Calculated properties

r2SCAN+U gives Ba1 La1 O6 Sr1 W1 in P-1, #2 an electrons per atom (filled shells, W 5d) of 3.2, a band centre from the valence band top (filled shells, W 5d) of -5.15 eV, an electrons per atom (filled shells, O 2p) of 5.0 and a band centre from the valence band top (filled shells, O 2p) of -3.94 eV.

r²SCAN predicts that Al1 Nb2 Ru5 Si2 in P4/mbm, #127 has an electrons per atom (filled shells, Nb 4d) of 4.0, a band centre from the Fermi level (filled shells, Nb 4d) of -2.68 eV, an electrons per atom (filled shells, Ru 4d) of 7.5, a band centre from the Fermi level (filled shells, Ru 4d) of -3.02 eV, an electrons per atom (filled shells, Al 3p) of 2.1 and a band centre from the Fermi level (filled shells, Al 3p) of -3.52 eV.

r²SCAN predicts that TaAlGe in Fdd2 has an electrons per atom (filled shells, Ta 5d) of 4.3, a band centre from the Fermi level (filled shells, Ta 5d) of -2.10 eV, an electrons per atom (filled shells, Al 3p) of 2.1, a band centre from the Fermi level (filled shells, Al 3p) of -3.84 eV, an electrons per atom (filled shells, Ge 4s) of 1.3 and a band centre from the Fermi level (filled shells, Ge 4s) of -8.64 eV.

r²SCAN predicts that Li2SrNiH8 in P-3m1 has an electrons per atom (filled shells, Ni 3d) of 8.7, a band centre from the valence band top (filled shells, Ni 3d) of -3.68 eV, an electrons per atom (filled shells, H 1s) of 1.4 and a band centre from the valence band top (filled shells, H 1s) of -3.58 eV.